formula & system & functional & no. of unpaired electrons for defect charge +1 & no. of unpaired electrons for defect charge 0 & no. of unpaired electrons for defect charge -1 \\
\hline
4H-gallium(II) selenide & iodine substituting for selenium, site 2a at 0 0 0.36 & r2SCAN+rVV10 with HSE06 band edges & 0.00 & 1 & 0.00 \\